First-principles data

At the DFT-r2SCAN level, the orthorhombic Ca₂Pt(001) surface (Pnma) shows a surface energy of 0.67 J/m². According to DFT-r2SCAN, the tetragonal BaPd₄Al₂Si₂(201) surface (P4/mmm) has a surface energy of 1.05 J/m². At the r2SCAN+rVV10 level, the trigonal BaSn₂TeSe₂(0001) surface (P-3m1) shows a surface energy of 0.37 J/m². According to DFT-r2SCAN, the rhombohedral K₃Ca₁₂Bi₄Se₃Br₉(10-10) surface (R32) has a surface energy of 0.52 J/m². According to DFT-r2SCAN, the orthorhombic LaNi₄Rh(010) surface (Cmmm) has a surface energy of 1.73 J/m². At the r2SCAN+rVV10 level, the orthorhombic Sc₄TaN₅(105) surface (Immm) shows a surface energy of 1.71 J/m². According to r2SCAN+rVV10, the tetragonal TiZnGa₂(111) surface (P4/mmm) has a surface energy of 1.47 J/m². At the r2SCAN+rVV10 level, the orthorhombic Bi₂O₂S(110) surface (Pnnm) shows a surface energy of 0.77 J/m². At the DFT-r2SCAN level, the monoclinic Lu₁₂Zr₁₀GeSiO₄₂(40-1) surface (Cm) (remark: may be polar) shows a surface energy of 1.37 J/m². At the DFT-r2SCAN level, the trigonal Pa₂C(0001) surface (P-3m1) shows a surface energy of 0.91 J/m². At the DFT-r2SCAN level, the (3-1-21) surface of La6Cu7Sb8 (R3) shows a surface energy of 0.88 J/m². According to DFT-r2SCAN, the monoclinic Ir₆BeGa₄Al(221) surface (C2/m) has a surface energy of 1.76 J/m².